Simulation summary

La2CdO2Se2 (P4_2/nmc)
functional: DFT-r2SCAN
mean atomic volume: 22 Å^3/atom

hafnium pentatelluride (HfTe5) (Cmcm)
functional: r2SCAN+D4
bulk modulus K: 23 GPa